Computed values

| formula | system | method | remark | energy relative to AcBbA BaAcB stacking [meV per unit cell] | interlayer spacing between the facing atomic planes [Å] |
|---|---|---|---|---|---|
| bilayer of α-In2Se3-type Al2Se3 (fourfold side down) on α-In2Se3-type Al2Se3 (fourfold side up) in AcBbA AcCbA stacking | stacking notation starts at the bottom, capitals mark anions | optB86b-vdW | not checked against measurements; sensitive to the choice of valence shells | 67.55 | 3.891 |